amorphous Ta$_{2}$O$_{5}$ with 4.7 OH per 100 Å² of surface, reaction OH* + Hacac → acac* + H2O (Hacac = acetylacetone (enol)), 1.27 nm² cell by rev-vdW-DF2//r2SCAN+rVV10 (remark: not checked against measurements; one patch of a glass that a learned potential made; the slab has a lower form) → final-state energy with products adsorbed, relative to reactants at infinite separation -0.93 eV, ΔE$_{r}$ for non-interacting reactants going to non-interacting products -0.75 eV, energy of desorption of the volatile product 0.18 eV
reaction cyclo[C(CH2CH3)(Si)CHCHCHCH]* → (EtCp)* + Si* on Ni-terminated δ-Ni2Si(100) (axes b < a < c) by rev-vdW-DF2 (remark: not checked against measurements; the surface itself rearranges) → energy of reaction with all species adsorbed separately 0.09 eV